Computed values

| crystal | symmetry | system | theory | surface energy σ [J/m2] |
|---|---|---|---|---|
| In2Te3 | Cc | (110) surface | r²SCAN+rVV10 | 0.48 |
| HfZrSb | I4/mmm | (112) surface | r2SCAN meta-GGA | 1.33 |